First-principles data

Sr₂Sb₂Te (No. 139), 121Sb Mössbauer spectrum; r2SCAN+rVV10; Sb isomer shift relative to InSb -1.05 mm/s; Sb quadrupole coupling constant 20.80 mm/s; zz component of the Sb electric-field-gradient tensor in its principal axis system -47.4 ×10²¹ V/m²; EFG asymmetry (Sb) 0.00
intermetallic ZrCo₂Zn (No. 225); DFT-r2SCAN; C_abs/V of a small sphere in water (400–700 nm) 13 μm²/μm³; C_abs/V of a small sphere in water (700–1350 nm) 4.4 μm²/μm³